Computed values

## bare Ru(0001) slab, pyridine adsorbed, 1.01 nm² periodic slab model
r2SCAN+rVV10 results
minimum N(molecule)–Ru(surface) distance: 2.08 Å
minimum C(molecule)–Ru(surface) distance: 2.15 Å
maximum C-N bond strain in the molecule on adsorption: 4 %
Bader charge of the adsorbate: -0.53 e